Ga2AsSb (space group P3m1, No. 156) (in the unit cell of In2AsSb) was studied in DFT (PBE) (remark: doubtful), where its density of states within about 0.2 eV of the Fermi level equals 0.071 states/eV per atom.

Within DFT (PBE), the Ti-Nb-Al compound TiNbAl6 (space group Cmmm, No. 65) (-1% [100] uniaxial strain) is found to have a density of states within about 0.2 eV of the Fermi level of 0.314 states/eV per atom, an energy relative to the unstrained cell of 1.392 meV/atom and a uniaxial stress, positive in tension of -2.920 GPa.

Within DFT (PBE), lead ruthenium tin oxide (PbRu2SnO6) (space group P4/mmm, No. 123) (at 8 GPa) is found to have a density of states within about 0.2 eV of the Fermi level of 0.917 states/eV per atom.

Within PBE+D3(BJ), WHfS3Te (space group P3m1, No. 156) is found to have a density of states within about 0.2 eV of the Fermi level of 0.390 states/eV per atom.

platinum molybdenum selenide (PtMoSe4) (space group P-3m1, No. 164) was studied in optB88-vdW (remark: doubtful: the average over energy may be far from the value at the Fermi level itself, and can even change the other way), where its density of states within about 0.2 eV of the Fermi level equals 0.270 states/eV per atom.

Within DFT-LDA, zirconium hafnium nitride (ZrHfN2) (space group R-3m, No. 166) is found to have a density of states within about 0.2 eV of the Fermi level of 0.309 states/eV per atom and a mean Fermi velocity of 8.777 10⁵ m/s.

Within r2SCAN meta-GGA, NbMo3C2N2 (space group P3m1, No. 156) ((0001) plane strained biaxially by +1.2%) is found to have a density of states within about 0.2 eV of the Fermi level of 0.281 states/eV per atom, an energy relative to the unstrained cell of 7.039 meV/atom and a mean in-plane stress, positive in tension of 8.359 GPa.

Cs5Ag3 (space group P3m1) was studied in DFT (PBEsol), where its density of states within about 0.2 eV of the Fermi level equals 0.696 states/eV per atom.